crystal; space group; system; method; result
CuAu-I ordered InGaAs2; P-4m2; interstitial H next to interstitial H, In and Ga in alternate (001) planes (the real alloy is mostly random), charge 0, atom: As with 2 Ga at 2.46 to 2.51 Å and 2 In at 2.65 Å, 2.6 Å from the defect; r2SCAN; "Bader charge of As (ground state) -0.67 e; change in the Bader charge of As (from the perfect crystal) 0.02 e"
Ru (elemental ruthenium); P63/mmc, no. 194; As on Ru's site at the I1 stacking fault on (0001); r2SCAN; "Bader charge of As (on the site nearest the fault plane) -0.19 e; distance from As to its nearest atom (on the site nearest the fault plane) 2.677 Å; Bader charge of As (far from the fault) -0.16 e; distance from As to its nearest atom (far from the fault) 2.649 Å; relaxation volume (far from the fault) 1.2 Å³"